PBEsol gives HfGeO₄ (#119) a density of 7.125 g/cm³, a mean distance to the nearest neighbour of 1.928 Å, a lattice constant a of 3.811 Å, a lattice constant c of 10.11 Å and a mean distance from the Ge site to its 6 nearest neighbours of 1.927 Å.

LDA predicts that Hf₂MoTiO₈ (#25) has a density of 8.720 g/cm³, a mean distance to the nearest neighbour of 2.006 Å, a lattice constant a of 3.459 Å, a lattice constant b of 6.955 Å, a lattice constant c of 4.977 Å and a mean distance from the Mo site to its 8 nearest neighbours of 2.124 Å.

PBEsol gives AuGaSn₂O₆ (#146) a density of 8.327 g/cm³, a mean distance to the nearest neighbour of 2.051 Å, a lattice constant a of 5.437 Å, a lattice constant c of 14.02 Å and a mean distance from the Au site to its 3 nearest neighbours of 2.228 Å.

PBEsol gives Mn₅S₈ (#12) a density of 4.668 g/cm³, a mean distance to the nearest neighbour of 2.237 Å, a lattice constant a of 10.19 Å, a lattice constant b of 6.594 Å, a lattice constant c of 5.623 Å and a β of the conventional cell of 90.99 °.

PBE gives Ti₃Si₃N₈ (#174) a density of 3.255 g/cm³, a mean distance to the nearest neighbour of 1.803 Å, a lattice constant a of 8.093 Å, a lattice constant c of 3.058 Å and a mean distance from the Ti site to its 4 nearest neighbours of 1.910 Å.

PBE+D3(BJ) predicts that Mg₂PBr (#160) has a density of 2.501 g/cm³, a mean distance to the nearest neighbour of 2.482 Å, a lattice constant a of 4.237 Å, a lattice constant c of 20.43 Å and a mean distance from the P site to its 4 nearest neighbours of 2.435 Å.

PBEsol gives NiV₂O₆ (#12) a density of 3.864 g/cm³, a mean distance to the nearest neighbour of 1.723 Å, a lattice constant a of 9.601 Å, a lattice constant b of 3.241 Å, a lattice constant c of 7.090 Å and a β of the conventional cell of 91.89 °.

PBEsol gives Sr₂RuO₂S₂ (#139) a density of 5.213 g/cm³, a mean distance to the nearest neighbour of 2.337 Å, a lattice constant a of 4.025 Å, a lattice constant c of 14.64 Å and a mean distance from the Ru site to its 4 nearest neighbours of 2.013 Å.

PBE gives Li4AgF5 (R-3m) a density of 3.991 g/cm³, a mean distance to the nearest neighbour of 2.087 Å, a lattice constant a of 2.928 Å, a lattice constant c of 38.77 Å and a mean distance from the F site to its 6 nearest neighbours of 2.138 Å.

LDA gives SrCN₂ (#166) a density of 5.443 g/cm³, a mean distance to the nearest neighbour of 2.029 Å, a lattice constant a of 2.887 Å, a lattice constant c of 16.19 Å and a mean distance from the C site to its 6 nearest neighbours of 1.883 Å.

PBE+D3(BJ) gives CdZnAsBr (#160) a density of 4.847 g/cm³, a mean distance to the nearest neighbour of 2.505 Å, a lattice constant a of 4.415 Å, a lattice constant c of 20.26 Å and a mean distance from the Br site to its 3 nearest neighbours of 2.773 Å.

PBEsol gives Mg3VN3 (Cmcm) a density of 3.332 g/cm³, a mean distance to the nearest neighbour of 1.951 Å, a lattice constant a of 7.739 Å, a lattice constant b of 9.617 Å, a lattice constant c of 4.443 Å and a mean distance from the Mg site to its 5 nearest neighbours of 2.276 Å.

PBEsol gives HfNb₃Si₄ (#47) a density of 7.488 g/cm³, a mean distance to the nearest neighbour of 2.601 Å, a lattice constant a of 3.594 Å, a lattice constant b of 4.640 Å, a lattice constant c of 7.574 Å and a mean distance from the Nb site to its 12 nearest neighbours of 2.842 Å.

PBEsol gives CoPd₂Ni (#8) a density of 10.81 g/cm³, a mean distance to the nearest neighbour of 2.527 Å, a lattice constant a of 8.746 Å, a lattice constant b of 2.645 Å, a lattice constant c of 4.488 Å and a β of the conventional cell of 102.0 °.

PBEsol predicts that Ni₃Pd (#166) has a density of 10.09 g/cm³, a mean distance to the nearest neighbour of 2.463 Å, a lattice constant a of 2.566 Å, a lattice constant c of 24.45 Å and a mean distance from the Pd site to its 12 nearest neighbours of 2.590 Å.

PBE gives TaNb₂C₃ (#71) a density of 9.905 g/cm³, a mean distance to the nearest neighbour of 2.234 Å, a lattice constant a of 3.169 Å, a lattice constant b of 4.481 Å, a lattice constant c of 9.511 Å and a mean distance from the C site to its 6 nearest neighbours of 2.241 Å.